Computed values

We ran DFT (PBEsol) on In3AlB8 (space group P6/mmm) and found that its lowest q = 0 optical phonon frequency ν_opt (minus sign if imaginary) is -56.20 cm⁻¹.

We ran PBEsol+D3(BJ) on PbMg7S6Se2 (space group P3m1, #156) and found that its average electron effective mass is 1.21 m₀.

When Zn4GeSb3 (space group Pm-3m, #221) is calculated with hybrid DFT (HSE06), the calculated band gap is 0.00 eV.

When SrFeCr2O8 (space group P-3m1) (+2% uniaxial strain along [11-20]) is calculated with optB88-vdW+U, the magnetic moment per atom is 0.33 μB per atom.

We ran DFT (PBEsol) on ferruccite (NaBF4) (+2.4% strain applied along the [001] axis) and found that its static ε_r is 4.5.

We ran hybrid DFT (HSE06) on Ca2CuGa3Al4 (space group P-4m2) and found that its lowest q = 0 optical phonon frequency ν_opt (minus sign if imaginary) is 53.18 cm⁻¹.

We ran DFT (PBEsol) on ZrAgSn (space group P-62m, #189) and found that its Voigt–Reuss–Hill shear modulus is 44.59 GPa, its E_Hill is 118.1 GPa, its single-crystal elastic constant C11 is 175.9 GPa, its single-crystal elastic constant C12 is 88.07 GPa, its single-crystal elastic constant C13 is 86.06 GPa and its single-crystal elastic constant C33 is 140.7 GPa.

We ran rVV10 on C14H16Ag2N6O8 (space group P-1, #2) (at 2 gigapascals) (remark: without LO-TO splitting) and found that its highest phonon wavenumber at q = 0 (without LO–TO splitting) is 3157 cm⁻¹.